Computed values

When an Al dopant on a Si site adjacent to a Na interstitial defect in alpha-quartz silicon(IV) oxide (charge -1, spin 1/2, about C1 symmetry, nucleus: Na with 6 O at 2.19 to 2.43 Å, part of the defect, 2.7 Å from the atom with the most spin) is calculated with r2SCAN on HSE06 geometries (remark: this charge is never the stable one), the e²qQ/h for ²³Na is -3.95 MHz and the integrated spin magnetization in the atom's Voronoi volume is 0.004 electrons.